AsBeLi (P4/nmm, tetragonal), constrained to the LiBeP lattice / HSE06@PBE / calculated smallest direct gap: 2.013 eV
InP, +2.4% axial strain along [110] at fixed cross-section / PBE / calculated smallest direct gap: 0.262 eV; vs observed: unstrained InP (sphalerite, F-43m): band gap = 1.35 eV (at Γ)
CuPt-type In0.5Ga0.5P / PW91 / calculated smallest direct gap: 0.484 eV; vs observed: band gap = 1.8 eV (CuPt-ordered, 298 K, approximate, spontaneously ordered sample)
AlAsIn2P2 (I-4m2, tetragonal), constrained to the In2GaP2As lattice / HSE06 / calculated smallest direct gap: 1.737 eV